Task: estimate the r2SCAN result for Al11O15N [P1].
Answer: shear modulus 128 GPa and Young's modulus 322 GPa

Task: estimate the r²SCAN+rVV10 result for tetragonal Al$_{2}$BiP [#122].
Answer: shear modulus 37 GPa and Young's modulus 94 GPa